Calculated properties

* Mn2ClF3 (Imm2, No. 44): r²SCAN+U calculated smallest valence-to-conduction band separation at the same k-point 3.76 eV